Within r2SCAN, Li4Bi2O5 (lithium bismuth oxide) (P-1) is found to have a convex hull distance ΔE_hull of 29 meV atom⁻¹, a cohesive energy of 3.97 eV per atom, a crystallographic density Dx of 6.15 g/cc and an energy of formation including the spin-orbit interaction of -1.628 eV per atom.